First-principles data

We ran GGA-PBEsol on LaCuNb2O7Cl [P4/mmm] and found that its formation energy is -2.52 eV per atom.
We ran GGA-PBEsol on Cu2HgGa2S5 [Cm, no. 8] and found that its formation energy is -0.52 eV per atom.
We ran PET-OMat-S (machine-learned potential) on V5WFe4 [P4/mmm] and found that its formation energy is -0.09 eV per atom.
When SrLiBi [P-6m2] is calculated with PET-MAD-S 1.6 (machine-learned potential), the formation energy is -0.92 eV per atom.
When Hg2PbTe3 [Cmc21, no. 36] is calculated with r2SCAN meta-GGA, the formation energy is -0.20 eV per atom.
We ran GGA-PBEsol on Sn3SiC [Cm, no. 8] and found that its formation energy is 0.50 eV per atom.
We ran r2SCAN meta-GGA on CaLaRu4Ge4 [P4/mmm] (remark: doubtful: it includes the strain energy of another functional's geometry) and found that its formation energy is -0.65 eV per atom.
We ran SevenNet-l3i5 (machine-learned potential) on Gd2AgPtAl8Ge4 [C2/m, no. 12] and found that its formation energy is -0.50 eV per atom.
When C10H18Br2N4S2Sn [P-1] is calculated with rVV10, the formation energy is -0.22 eV per atom.
We ran HSE06 hybrid DFT on V2GaGe [P63/mmc, no. 194] and found that its formation energy is 0.05 eV per atom.
We ran r2SCAN meta-GGA on KRb3I4 [Cmmm] and found that its formation energy is -1.84 eV per atom.
We ran GGA-PBEsol on Rb2LaInTe4 [P2/m] and found that its formation energy is -0.97 eV per atom.